Simulation summary

Q: What does r²SCAN+rVV10 give for CrBr2Cl (space group No. 12) (remark: the magnetic order is undecided)?
A: The net spin moment is 0.75 μB per atom.

Q: What does r²SCAN give for Ni3Sb (space group No. 221) (remark: the magnetic order is undecided)?
A: The net spin moment is 0.10 μB per atom.

Task: estimate the r²SCANh result for Ag16Ga8B8OS31 (space group No. 1).
Answer: net spin moment 0.00 μB per atom

Q: What does r²SCAN give for Ca6Ag2Al (space group No. 71)?
A: The net spin moment is 0.00 μB per atom.

Task: estimate the revTPSS result for Sr4Pd5Zn3 (space group P-6m2).
Answer: net spin moment 0.00 μB per atom

Q: What does HSE06 give for HgAl2Te4 (space group No. 82)?
A: The net spin moment is 0.00 μB per atom.

Task: estimate the r²SCAN+rVV10 result for V3S4 (space group No. 12).
Answer: net spin moment 0.00 μB per atom

Q: What does r²SCAN give for La2C2S (space group No. 15)?
A: The net spin moment is 0.00 μB per atom.

Task: estimate the r²SCAN+rVV10 result for GdCuZn2 (space group No. 63).
Answer: net spin moment 1.89 μB per atom

Q: What does r²SCAN give for Sc2InSe (space group P4/nmm)?
A: The net spin moment is 0.00 μB per atom.

Task: estimate the r²SCAN result for HfNiPb (space group No. 216).
Answer: net spin moment 0.00 μB per atom

Q: What does r²SCAN give for Nb6InBi (space group No. 200) (remark: the magnetic order is undecided)?
A: The net spin moment is 0.08 μB per atom.

Task: estimate the r²SCAN result for Sr8Hg7BeS16 (space group P-1).
Answer: net spin moment 0.00 μB per atom

Q: What does optB86b-vdW give for HoO(NO3) (space group No. 39) (remark: 4f moments left out)?
A: The net spin moment is 0.00 μB per atom.

Q: What does r²SCAN+rVV10 give for Ag2MgSnTe4 (space group I-4)?
A: The net spin moment is 0.00 μB per atom.

Task: estimate the r²SCAN+U+rVV10 result for NaSmCoWO6 (space group No. 4) (remark: 4f moments left out).
Answer: net spin moment 0.00 μB per atom